Computed values

r²SCAN gives sodium hopping between interstitial positions in AlN (path: the lowest for long-range travel within one plane, charge +1) (remark: depends on the cell's size; not checked against measurements) a ΔP_min, lowest principal value of the transition-state elastic dipole tensor less the orientational average of the ground-state one (P > 0 for expansion) of -0.8 eV, a second-largest eigenvalue of the migration dipole tensor P_sad − ⟨Pgs⟩, ground state averaged over its orientations, positive sign for dilation of -0.6 eV and a largest eigenvalue of ΔPij = Pij(saddle) − ⟨Pij(ground state)⟩ averaged over orientations (positive for lattice expansion) of 16.1 eV.
HSE predicts that migration of the Sb_Si–V_Si pair in Si (path: the lowest for long-range travel, charge -1) (remark: a rival form or path lies close; the same calculation in r2SCAN missed its lab check) has a ΔP_min, lowest principal value of the transition-state elastic dipole tensor less the orientational average of the ground-state one (P > 0 for expansion) of -10.5 eV, a second-largest eigenvalue of the migration dipole tensor P_sad − ⟨Pgs⟩, ground state averaged over its orientations, positive sign for dilation of 2.6 eV and a largest eigenvalue of ΔPij = Pij(saddle) − ⟨Pij(ground state)⟩ averaged over orientations (positive for lattice expansion) of 2.6 eV.
GGA-PBEsol predicts that molybdenum hopping between interstitial positions in ferroelectric orthorhombic HfO2 (path: the lowest for long-range travel along one line, charge +2) (remark: a change of spin could lower the barrier; a rival form or path lies close; not checked against measurements) has a ΔP_min, lowest principal value of the transition-state elastic dipole tensor less the orientational average of the ground-state one (P > 0 for expansion) of -16.6 eV, a second-largest eigenvalue of the migration dipole tensor P_sad − ⟨Pgs⟩, ground state averaged over its orientations, positive sign for dilation of 3.2 eV and a largest eigenvalue of ΔPij = Pij(saddle) − ⟨Pij(ground state)⟩ averaged over orientations (positive for lattice expansion) of 10.7 eV.
r²SCAN predicts that migration of the S_N–V_N pair in B1 ZrN (path: the lowest for long-range travel) (remark: a rival form or path lies close; not checked against measurements) has a ΔP_min, lowest principal value of the transition-state elastic dipole tensor less the orientational average of the ground-state one (P > 0 for expansion) of -14.9 eV, a second-largest eigenvalue of the migration dipole tensor P_sad − ⟨Pgs⟩, ground state averaged over its orientations, positive sign for dilation of 4.3 eV and a largest eigenvalue of ΔPij = Pij(saddle) − ⟨Pij(ground state)⟩ averaged over orientations (positive for lattice expansion) of 29.5 eV.
r²SCAN gives Ge migration by the vacancy mechanism in C (Fd-3m) (path: the lowest for long-range travel, on C's site, paired with a vacancy of C, charge -2) (remark: this method missed its lab check) a ΔP_min, lowest principal value of the transition-state elastic dipole tensor less the orientational average of the ground-state one (P > 0 for expansion) of -23.4 eV, a second-largest eigenvalue of the migration dipole tensor P_sad − ⟨Pgs⟩, ground state averaged over its orientations, positive sign for dilation of 23.6 eV and a largest eigenvalue of ΔPij = Pij(saddle) − ⟨Pij(ground state)⟩ averaged over orientations (positive for lattice expansion) of 45.6 eV.
HSE gives carbon hopping between interstitial positions in CuAu-type InGaAs2 (an ordered alloy, path: the lowest for long-range travel within one plane, charge +2) (remark: a rival form or path lies close; not checked against measurements) a ΔP_min, lowest principal value of the transition-state elastic dipole tensor less the orientational average of the ground-state one (P > 0 for expansion) of -5.1 eV, a second-largest eigenvalue of the migration dipole tensor P_sad − ⟨Pgs⟩, ground state averaged over its orientations, positive sign for dilation of 3.7 eV and a largest eigenvalue of ΔPij = Pij(saddle) − ⟨Pij(ground state)⟩ averaged over orientations (positive for lattice expansion) of 6.2 eV.
r²SCAN predicts that nickel hopping between interstitial positions in GaN (path: the lowest for long-range travel within one plane, charge +2) (remark: a rival form or path lies close; the supercell may bias an open shell's anisotropy; not checked against measurements) has a ΔP_min, lowest principal value of the transition-state elastic dipole tensor less the orientational average of the ground-state one (P > 0 for expansion) of 4.3 eV, a second-largest eigenvalue of the migration dipole tensor P_sad − ⟨Pgs⟩, ground state averaged over its orientations, positive sign for dilation of 6.4 eV and a largest eigenvalue of ΔPij = Pij(saddle) − ⟨Pij(ground state)⟩ averaged over orientations (positive for lattice expansion) of 16.3 eV.
GGA-PBEsol predicts that Cu migration by the interstitial mechanism in α-Al2O3 (R-3c) (path: the lowest for long-range travel, charge +2) (remark: the supercell may bias an open shell's anisotropy; not checked against measurements) has a ΔP_min, lowest principal value of the transition-state elastic dipole tensor less the orientational average of the ground-state one (P > 0 for expansion) of 1.6 eV, a second-largest eigenvalue of the migration dipole tensor P_sad − ⟨Pgs⟩, ground state averaged over its orientations, positive sign for dilation of 4.9 eV and a largest eigenvalue of ΔPij = Pij(saddle) − ⟨Pij(ground state)⟩ averaged over orientations (positive for lattice expansion) of 13.2 eV.
HSE predicts that chlorine hopping between interstitial positions in β-Ga2O3 (C2/m) (path: the lowest for long-range travel along one line, charge +1) (remark: a rival form or path lies close; not checked against measurements) has a ΔP_min, lowest principal value of the transition-state elastic dipole tensor less the orientational average of the ground-state one (P > 0 for expansion) of -8.0 eV, a second-largest eigenvalue of the migration dipole tensor P_sad − ⟨Pgs⟩, ground state averaged over its orientations, positive sign for dilation of -6.3 eV and a largest eigenvalue of ΔPij = Pij(saddle) − ⟨Pij(ground state)⟩ averaged over orientations (positive for lattice expansion) of 2.9 eV.
GGA-PBEsol predicts that migration of the Pt_Rh–V_Rh pair in Rh (path: the lowest for long-range travel) (remark: a rival form or path lies close; this method missed its lab check) has a ΔP_min, lowest principal value of the transition-state elastic dipole tensor less the orientational average of the ground-state one (P > 0 for expansion) of -0.7 eV, a second-largest eigenvalue of the migration dipole tensor P_sad − ⟨Pgs⟩, ground state averaged over its orientations, positive sign for dilation of 2.1 eV and a largest eigenvalue of ΔPij = Pij(saddle) − ⟨Pij(ground state)⟩ averaged over orientations (positive for lattice expansion) of 14.3 eV.
HSE gives helium hopping between interstitial positions in Ge (path: the lowest for long-range travel, charge 0) (remark: the same calculation in r2SCAN missed its lab check) a ΔP_min, lowest principal value of the transition-state elastic dipole tensor less the orientational average of the ground-state one (P > 0 for expansion) of -2.0 eV, a second-largest eigenvalue of the migration dipole tensor P_sad − ⟨Pgs⟩, ground state averaged over its orientations, positive sign for dilation of 2.8 eV and a largest eigenvalue of ΔPij = Pij(saddle) − ⟨Pij(ground state)⟩ averaged over orientations (positive for lattice expansion) of 2.8 eV.
HSE predicts that Ta migration by the interstitial mechanism in 4H-SiC (P63mc) (path: the lowest for long-range travel within one plane, charge 0) (remark: a rival form or path lies close; the supercell may bias an open shell's anisotropy; not checked against measurements) has a ΔP_min, lowest principal value of the transition-state elastic dipole tensor less the orientational average of the ground-state one (P > 0 for expansion) of 0.5 eV, a second-largest eigenvalue of the migration dipole tensor P_sad − ⟨Pgs⟩, ground state averaged over its orientations, positive sign for dilation of 4.6 eV and a largest eigenvalue of ΔPij = Pij(saddle) − ⟨Pij(ground state)⟩ averaged over orientations (positive for lattice expansion) of 10.8 eV.